| Crystal | Case | Theory | Remark | ⁶⁷Zn HFC tensor eigenvalue of least magnitude [MHz] | Intermediate-magnitude principal value of the ⁶⁷Zn hyperfine tensor [MHz] | Zinc-67 hyperfine interaction along the principal axis of strongest coupling [MHz] |
|---|---|---|---|---|---|---|
| ZnO (zinc(II) oxide) | zinc-site gallium paired with oxygen-site nitrogen, charge +1, spin 1/2, about Cs symmetry, nucleus: Zn with 3 O at 1.93 to 1.94 Å and 1 N at 2.15 Å, 2.15 Å from the atom with the most spin | DFT-HSE06 | the isotropic part lacks core polarization | -8.20 | -34.0 | -35.8 |